Formula  Symmetry  Theory  Result  lab value
cubic PaRu2Al  #225  r2SCAN meta-GGA  bulk modulus B_0 193 GPa  -
Na3NiF6  P-1  r2SCAN+U  maximum on-site magnetic moment 0.90 μB; saturation magnetisation μ_0M_s 0.10 T; ferromagnetic stabilization energy relative to the lowest competing magnetic order 0.0 meV per magnetic atom  -
trigonal Li3AlF6  #162  r2SCAN+U  computed band gap 8.8 eV  -
rhombohedral Mg7Zr3As4Se6  #160  r2SCAN+rVV10  ΔH_f -1.3 eV/atom  -
Mg3In2Si3O12  Ia-3d  HSE06 hybrid DFT  volume per atom 11 Å³/atom  -
BiI3-type FeCl3  -  r2SCAN+rVV10  energy separation between spin-up and spin-down conduction band minima 0.00 eV  -
hexagonal CrNiAs  #189  DFT (PBE)  ΔH_f -0.2 eV/atom  -
cubic LiTaOsSn  #216  r2SCAN meta-GGA  magnetic moment per atom 0.0 Bohr magnetons per atom  -
tetragonal Eu2ZnO2Cl4  #115  DFT (PBEsol)  PBEsol band gap excluding f states (at the Hubbard-I valence) 3.5 eV  -
tetragonal Zr3Bi  #82  r2SCAN meta-GGA  ΔH_f -0.3 eV/atom  -
rhombohedral ScTiN2  #166  the RPA on formation and cohesion (on PBE's orbitals)  formation energy in the random phase approximation -1.90 eV/atom; RPA cohesive energy 6.32 eV/atom  -
orthorhombic LiCrO2  #36  r2SCAN meta-GGA  ΔH_f -2.4 eV/atom  -
Fe2GeN3  Cmc21  r2SCAN meta-GGA  magnetic moment per atom 0.0 Bohr magnetons per atom  -
tetragonal Al2TeS2  #109  HSEsol  volume per atom 25 Å³/atom  -
monoclinic Rb2Co4O7  #5  r2SCAN+U  maximum on-site magnetic moment 2.69 μB; saturation magnetisation μ_0M_s 0.00 T; ferromagnetic stabilization energy relative to the lowest competing magnetic order -280 meV per magnetic atom  -
NiAs-type FeS  -  r2SCAN meta-GGA  maximum on-site magnetic moment 3.25 μB; saturation magnetisation μ_0M_s 0.00 T; magnitude of the spin polarization at the Fermi level 0.0 %; ferromagnetic stabilization energy relative to the lowest competing magnetic order -141 meV per magnetic atom  ordered moment 4 μB (NiAs type, for Fe)